Computed values

Crystal; Space group; System; Functional; Remark; E_f [eV atom⁻¹]
Mg₂LaCu₉; P6₃/mmc; -; LDA; -; -0.15
TaNbMoP3; Amm2; -; optB88-vdW; -; -0.84
SrCaRu2O6; Imm2; -; r2SCAN; -; -2.08
AgAlTi₂O₆; P4/mmm; -; PBE; -; -1.97
Al₃B₅P₈; P3m1; -; MACE-MPA-0 (machine-learned potential); doubtful: it includes the strain energy of another functional's geometry; -0.01
HfTi₃Si₃Ge; Pm; -; optB88-vdW; doubtful: it includes the strain energy of another functional's geometry; -0.67
RuCoIrSi₆; I4mm; -; MACE-MPA-0 (machine-learned potential); -; -0.42
WSSe; P3̄m1; ordering with P3̄m1 symmetry, 0% of pairs unlike; PBE; doubtful: it includes the strain energy of another functional's geometry; -0.66
BaSbBr; Fmmm; -; revPBE+D3(BJ); -; -1.35
Sc4AlGaN6; C2; -; PBEsol; doubtful: it includes the strain energy of another functional's geometry; -1.58
Gd₃Ir₄As₄; I4̄3m; -; PBE+U; -; -0.56
Ti₂GeO₆; C222; -; SevenNet-l3i5 (machine-learned potential); -; -2.55
Al2NTe; R-3m; -; PBE; -; 0.00
RbZnMnF₆; Imma; -; PBE+U; -; -2.83
PbSiN2; P3m1; -; r²SCAN+rVV10; -; -0.27
ordered Mo₀.₅W₀.₅Se₃; P4mm; -; r2SCAN; doubtful: it includes the strain energy of another functional's geometry; 0.10